1. La3Li2Sn2 (space group Immm), +2.4% biaxial strain in the (001) plane, other dimensions held: r²SCAN mean nearest-neighbour (NN) spacing 2.961 Å, shortest Sn–X distance (X in the first shell) 2.779 Å, distance from Sn to its farthest first-shell neighbor 2.779 Å
2. LiTiPtGa (space group F-43m): HSE06 formation energy -0.92 eV/atom